{"compound": "clean (110) surface of IrO2", "system": "etch step CF4(g) → CF3 (on 1 Ir and 1 O) + F (on 1 Ir) (CF4 breaking its C-F bond), 1.20 nm² surface cell", "method": "r²SCAN+rVV10", "remark": "not checked against measurements; a structure isn't fully relaxed", "intrinsic activation energy (relative to the adsorbed reactant) [eV]": 1.63, "TS energy relative to separated reactants [eV]": 1.01, "Eb,rev [eV]": 3.42, "effective barrier, defined as the largest rise from any state to a later state [eV]": 1.63}
{"compound": "α-cristobalite SiO2(101) with 4.9 Q3 silanols per nm²", "system": "etch step (*NH)(*O)2SiF + HF(g) → (*O)2SiF2···*NH2 (HF adding across the Si-N back bond; NH in place of one of the site's O neighbours), 1.63 nm² surface cell", "method": "rev-vdW-DF2//r²SCAN+rVV10", "remark": "r2SCAN+rVV10 missed its lab check on barriers", "intrinsic activation energy (relative to the adsorbed reactant) [eV]": 0.98, "TS energy relative to separated reactants [eV]": 0.53, "Eb,rev [eV]": 0.89}
{"compound": "(100)-(2×1) Si0.5Ge0.5 with one H on each dimer atom", "system": "etch step F2(g) → 2 F (together on its neighbour Si), with the surface's Ge-Si and Si-H parted (the first reaction of F2 near the Ge-Si dimer bond of (*Si)2(*SiH)GeH), site with one Ge atom initially bonded to one H (1.54 Å) and three Si (2.40, 2.41, 2.44 Å), 1.22 nm² surface cell", "method": "r²SCAN+rVV10", "remark": "this method missed its lab check on barriers; another bond may react more easily; no saddle was found; one random arrangement of the alloy", "Ea from the initial state of the path [eV]": 0.00}
{"compound": "bare TiN(100) slab", "system": "reaction [C4H9S]* + W(CO)6 → [C4H9S]W(CO)5* + CO at a full inhibitor layer of butanethiol (bound by BuSH → C4H9S* + ½ H2; 5.6 per nm²), 1.78 nm² supercell", "method": "r²SCAN+rVV10", "remark": "not checked against measurements; from a constrained structure, not a true saddle; its electronic state is in doubt; the reference layer relaxed to a lower form", "Ea from the adsorbed state [eV]": 5.05}
{"compound": "amorphous InGaZnO4 surface bearing 6.9 OH per square nanometre", "system": "etch step *Ga + *OH + HF(g) → *Ga-F + H2O(g) (HF turning OH into H2O, with its F going to Ga), 1.16 nm² surface cell", "method": "ωB97M-V//r²SCAN+rVV10", "remark": "not checked against measurements; one patch of a glass that a learned potential made; the barrier may be largely the molecule's release from another site; the surface is metastable, as it has a lower form", "intrinsic activation energy (relative to the adsorbed reactant) [eV]": 0.15, "TS energy relative to separated reactants [eV]": -0.64, "reverse activation barrier relative to the adsorbed products [eV]": 0.41, "overall barrier including desorption (largest rise from any state to a later one) [eV]": 0.71}
{"compound": "otherwise clean (10-10)-oriented GaN surface", "system": "reaction NH3(g) + CH3* → NH2* + CH4(g) (exchange with a surface group; the molecule's H atom bonds to the surface group's C atom, and the rest of the molecule stays on the surface) at a surface Al atom next to N, adjacent N-H group, surface supercell of 1.32 nm²", "method": "rev-vdW-DF2//r²SCAN+rVV10", "remark": "not checked against measurements", "activation barrier from the adsorbed state [eV]": 1.29, "transition state energy with respect to the isolated reactants [eV]": -0.27, "Ea,rev (from adsorbed products) [eV]": 0.83}
{"compound": "(001)-(2×1) surface of Si, clean away from the reaction site", "system": "reaction SnH2* → SnH* + H* (decomposition of an adsorbed fragment; the group's H moves to a surface Si atom that is two bonds from its site) bridging the two atoms of one dimer (Si and Si), 2.36 nm² surface cell", "method": "RPBE//r²SCAN+rVV10", "remark": "r2SCAN+rVV10 missed its lab check on barriers; the path was followed in a higher electronic state", "forward reaction barrier, Ea,fwd [eV]": 0.51, "energy barrier of the reverse step [eV]": 1.08}
{"compound": "clean (111) surface of copper", "system": "reaction Mo(NtBu)2(NMe2)2 → C12H29MoN4* + H* (by C-H scission; Mo(NtBu)2(NMe2)2 = bis(tert-butylimido)bis(dimethylamido)molybdenum), 1.48 nm² supercell", "method": "optB88-vdW//r²SCAN+rVV10", "remark": "r2SCAN+rVV10 missed its lab check on barriers", "Ea from the adsorbed state [eV]": 1.10, "TS energy relative to separated reactants [eV]": -0.33}
{"compound": "clean GaAs(110)", "system": "reaction Al (adatom) + Ga (top layer) → Al (top layer) + Ga (adatom) (an adatom's exchange into the top layer), 1.35 nm² cell", "method": "RPBE//r²SCAN+rVV10", "remark": "not checked against measurements", "forward reaction barrier, Ea,fwd [eV]": 0.81, "reverse barrier height with respect to an intermediate [eV]": 1.41}
{"compound": "fully strained Si0.75Ge0.25(001)-(2×1) on the Si lattice, Cl-covered, in-plane strain −1.0%", "system": "reaction H(g) + Cl* → HCl(g) (abstraction by a radical) at a surface Si atom, 2.36 nm² surface cell", "method": "RPBE//r²SCAN+rVV10", "remark": "r2SCAN+rVV10 missed its lab check on barriers; one random arrangement of the alloy", "activation barrier from the adsorbed state [eV]": 0.17, "transition state energy with respect to the isolated reactants [eV]": 0.26, "Ea,rev (from adsorbed products) [eV]": 0.97, "overall energy barrier including desorption (largest rise from any state to a later one) [eV]": 0.26}
{"compound": "hydroxyl-covered α-Al2O3(0001) surface bearing 15.3 bridging OH groups nm⁻²", "system": "reaction O-H* + TiCl4 → O-TiCl3* + HCl (first ligand exchange), 1.37 nm² surface cell", "method": "HSE06-D3(BJ)//r²SCAN+rVV10", "remark": "r2SCAN+rVV10 missed its lab check on barriers", "transition-state energy relative to an intermediate [eV]": 0.67, "transition state energy with respect to the isolated reactants [eV]": -1.05, "reverse barrier height with respect to an intermediate [eV]": 0.73, "overall energy barrier including desorption (largest rise from any state to a later one) [eV]": 1.21}
{"compound": "amorphous MoO3 with 4.1 OH/nm² (model of the native oxide on Mo)", "system": "reaction O-H* + MoO2Br2 → O-MoO2Br* + HBr, 1.46 nm² supercell", "method": "rev-vdW-DF2//r²SCAN+rVV10", "remark": "r2SCAN+rVV10 missed its lab check on barriers; from a constrained structure, not a true saddle; one patch of a glass that a learned potential made", "Ea from the adsorbed state [eV]": 0.95, "TS energy relative to separated reactants [eV]": 0.15}
{"compound": "β-Si3N4 (0001) surface with NH2 and NH densities of 6.0 and 6.0 nm⁻², respectively", "system": "reaction N-SiH2Cl* + N2H4 → N-SiH2(NHNH2)* + HCl (co-reactant's ligand exchange; following N-H* + SiH2Cl2 → N-SiH2Cl* + HCl; the grafted Si is bonded to one NH of the surface), 1.50 nm² surface cell", "method": "RPBE//r²SCAN+rVV10", "remark": "r2SCAN+rVV10 missed its lab check on barriers", "activation barrier from the adsorbed state [eV]": 0.56, "transition state energy with respect to the isolated reactants [eV]": 0.72}
{"compound": "amorphous TiO2 with 4.1 OH per nm²", "system": "reaction Ti(NMe2)4 → Ti(NMe2)3* + NMe2* (Ti(NMe2)4 = tetrakis(dimethylamido)titanium), 1.46 nm² cell", "method": "HSE06-D3(BJ)//r²SCAN+rVV10", "remark": "r2SCAN+rVV10 missed its lab check on barriers; a higher saddle may lie on the way; one patch of a glass that a learned potential made", "Ea from the adsorbed state [eV]": 0.09, "TS energy relative to separated reactants [eV]": -1.84}
{"compound": "amorphous-phase ZrSiO4", "system": "reaction Si-O + H2O → Si-OH + H-O of one molecule with one Si-O bond, Si–O scission at a site chosen as representative, 1.58 Å bond, target Si bound to 4 O, leaving-group O shared by 1 Si and 1 Zr with a bridging angle of 140°", "method": "PBE0-D3(BJ) on r²SCAN+rVV10 geometries", "remark": "barely checked against measurements; a learned potential made the glass; other bonds change too; probably about 0.2 eV too low, to judge by coupled cluster on molecules; the search is unsure in glasses with a metal; includes the molecule's move from another atom, where it may react more easily; the attacked bond doesn't fully break", "activation energy relative to the molecule's lowest-energy state next to the bond [eV]": 2.19}
{"compound": "H/Ge(001)-(2×1)", "system": "reaction GaCl3(g) + H* → GaCl2* + HCl(g) (exchange with a surface group; the two bonds swap partners) at a surface Ge atom, 2.56 nm² surface cell", "method": "ωB97M-V//r²SCAN+rVV10", "remark": "not checked against measurements; a lower path may exist", "activation barrier from the adsorbed state [eV]": 1.43, "transition state energy with respect to the isolated reactants [eV]": 0.61, "Ea,rev (from adsorbed products) [eV]": 1.00, "overall energy barrier including desorption (largest rise from any state to a later one) [eV]": 1.43}
{"compound": "a-HfO2 slab with 6.7 surface OH per nm²", "system": "reaction O-H* + SiPh(OMe)3 → O-SiPh(OMe)2* + MeOH (SiPh(OMe)3 = trimethoxy(phenyl)silane), 1.19 nm² supercell", "method": "r²SCAN+rVV10", "remark": "this method missed its lab check on barriers; includes a surface proton's move; one patch of a glass that a learned potential made; the saddle covers only part of the step", "Ea from the adsorbed state [eV]": 0.76}
{"compound": "amorphous Si28B24N54C8H10 cell representing SiBCN with 8 at.% H", "system": "reaction B-C + H2 → B-H + H-C of one molecule with one B-C bond, at the bond with the most stable TS found", "method": "PBE0-D3(BJ) on r²SCAN+rVV10 geometries", "remark": "barely checked against measurements; the glass is a bond-switching model; this glass's gap and easiest reactions may be those of defects; probably about 0.2 eV too low, to judge by coupled cluster on molecules", "activation energy relative to the molecule's lowest-energy state next to the bond [eV]": 0.47}
{"compound": "clean 2×1-reconstructed Si(001) surface with one P atom at the nearest like surface site to which the reaction site is not bonded", "system": "reaction SiH2Cl2(g) → SiHCl2* + H* (dissociative adsorption) at the two atoms of one dimer (bare Si and bare Si), 2.36 nm² surface cell", "method": "r²SCAN+rVV10", "remark": "this method missed its lab check on barriers", "activation barrier from the adsorbed state [eV]": 0.24, "transition state energy with respect to the isolated reactants [eV]": -0.21, "energy barrier of the reverse step [eV]": 2.20, "energetic span of the reaction path (largest rise from any state to a later one) [eV]": 0.24}
{"compound": "a-Ta2O5 slab with 4.7 surface OH per nm²", "system": "reaction OH* + BuPO3H2 → O2P(OH)Bu* + H2O (BuPO3H2 = butylphosphonic acid), 1.27 nm² supercell", "method": "r²SCAN+rVV10", "remark": "this method missed its lab check on barriers; a higher saddle may lie on the way; a lower path may exist; one patch of a glass that a learned potential made; the slab has a lower form", "Ea from the adsorbed state [eV]": 0.10, "TS energy relative to separated reactants [eV]": -2.18}
{"compound": "glassy phosphosilicate network of composition Si32P4O74 with 0.125 P atoms per Si", "system": "reaction P=O + H2O → P(OH)-OH of one molecule with one P=O bond, at the bond with the most stable TS found", "method": "r²SCAN on r²SCAN+rVV10 geometries", "remark": "barely checked against measurements; the glass is a bond-switching model; probably about 0.2 eV too low, to judge by coupled cluster on molecules", "activation energy relative to the molecule's lowest-energy state next to the bond [eV]": 1.28}
{"compound": "fluorinated monoclinic ZrO2(-111), with 18.0 F per nm²", "system": "ligand transfer F* + HBr → Br* + HF, which hands Br to a top Zr atom (originally bonded to 5 F and 3 O), 1.33 nm² cell", "method": "RPBE//r²SCAN+rVV10", "remark": "r2SCAN+rVV10 missed its lab check on barriers; no saddle was found; the ligand ends on another atom; the starting site has a lower form; the surface is metastable, as it has a lower form", "intrinsic activation energy (relative to the adsorbed reactant) [eV]": 0.48}
{"compound": "clean (0001) surface of ruthenium", "system": "reaction HexSH → C6H13S* + H* (by S-H scission; HexSH = hexanethiol), 1.01 nm² supercell", "method": "optB88-vdW//r²SCAN+rVV10", "remark": "r2SCAN+rVV10 missed its lab check on barriers; a lower path may exist", "Ea from the adsorbed state [eV]": 0.19, "TS energy relative to separated reactants [eV]": -1.77}
{"compound": "bare Mo(110)", "system": "reaction MoOCl4 → MoOCl3* + Cl* (dissociative adsorption), 1.12 nm² cell", "method": "r²SCAN+rVV10", "remark": "this method missed its lab check on barriers; no saddle was found", "activation barrier relative to the start of the reaction pathway [eV]": 0.00}
{"compound": "H-passivated 4H-SiC(0001) surface with bilayer steps", "system": "reaction SiHCl(g) + H* → SiH2Cl* (insertion in a surface bond) at a surface C atom at a step's edge, 2.62 nm² surface cell", "method": "HSE06-D3(BJ)//r²SCAN+rVV10", "remark": "not checked against measurements", "activation barrier from the adsorbed state [eV]": 1.59, "transition state energy with respect to the isolated reactants [eV]": 0.78, "energy barrier of the reverse step [eV]": 2.90}
{"compound": "β-ZrF4(100)", "system": "ligand transfer F* + SiCl4 → Cl* + SiFCl3, which hands Cl to a top Zr atom (originally bonded to 6 F), 1.54 nm² cell", "method": "r²SCAN+rVV10", "remark": "this method missed its lab check on barriers", "intrinsic activation energy (relative to the adsorbed reactant) [eV]": 0.84, "TS energy relative to separated reactants [eV]": 0.28, "reverse activation barrier relative to the adsorbed products [eV]": 1.00, "overall barrier including desorption (largest rise from any state to a later one) [eV]": 0.84}
{"compound": "(110) surface of niobium carrying 0.8 Br per nm² on the terrace", "system": "etch step *NbBr3 + *Br → NbBr4(g) (the Nb is an adatom, and takes Br from the terrace), 1.23 nm² surface cell", "method": "r²SCAN+rVV10", "remark": "not checked against measurements; the saddle may be that of another motion", "ΔE‡ [eV]": 0.49, "reverse activation barrier relative to the adsorbed products [eV]": 0.21}
{"compound": "amorphous Si36O75H6 cell representing SiO2 with one OH per six silicon atoms", "system": "reaction Si-OH + NH3 → Si-NH2 + H2O of one molecule with one Si-OH bond, at the bond with the most stable TS found", "method": "r²SCAN on r²SCAN+rVV10 geometries", "remark": "barely checked against measurements; the glass is a bond-switching model; probably about 0.2 eV too low, to judge by coupled cluster on molecules", "activation energy relative to the molecule's lowest-energy state next to the bond [eV]": 1.18}
{"compound": "hydrogenated amorphous SiC with 42 atomic percent hydrogen (simulated as Si40C44H60)", "system": "reaction Si-Si + HF → Si-F + H-Si of one molecule with one Si-Si bond, at the bond with the most stable TS found", "method": "PBE0-D3(BJ) on r²SCAN+rVV10 geometries", "remark": "barely checked against measurements; the glass is a bond-switching model; probably about 0.2 eV too low, to judge by coupled cluster on molecules", "activation energy relative to the molecule's lowest-energy state next to the bond [eV]": 1.22}
{"compound": "SiN:H (Si-rich, amorphous, H content 13 at.%, model Si52N56H16)", "system": "reaction Si-N + H2O → Si-OH + H-N of one molecule with one Si-N bond, averaged over 3 representative bonds", "method": "rev-vdW-DF2 on r²SCAN+rVV10 geometries", "remark": "barely checked against measurements; the glass is a bond-switching model; probably about 0.2 eV too low, to judge by coupled cluster on molecules; many such bonds gave no path; at some sites the attacked bond doesn't fully break; at some sites it includes the molecule's move from another atom, where it may react more easily", "activation energy relative to the molecule's lowest-energy state next to the bond [eV]": 1.84}
{"compound": "(110) surface of tungsten carrying 0.9 F per nm² on the terrace", "system": "etch step *WOF3 + *F → WOF4(g) (the W is an adatom, and takes F from the terrace), 1.13 nm² surface cell", "method": "RPBE//r²SCAN+rVV10", "remark": "not checked against measurements; a higher saddle may lie on the way", "ΔE‡ [eV]": 0.83, "reverse activation barrier relative to the adsorbed products [eV]": 0.21, "overall barrier including desorption (largest rise from any state to a later one) [eV]": 1.97}
{"compound": "Cu native-oxide surrogate, Cu2O(100) with 5.6 bridging OH per square nanometer", "system": "reaction Mo(NtBu)2(NMe2)2 → Mo(NtBu)2(NMe2)* + NMe2* (with further changes of bonds; Mo(NtBu)2(NMe2)2 = bis(tert-butylimido)bis(dimethylamido)molybdenum), 1.43 nm² supercell", "method": "HSE06-D3(BJ)//r²SCAN+rVV10", "remark": "r2SCAN+rVV10 missed its lab check on barriers; a lower path may exist", "Ea from the adsorbed state [eV]": 1.00, "TS energy relative to separated reactants [eV]": -0.45}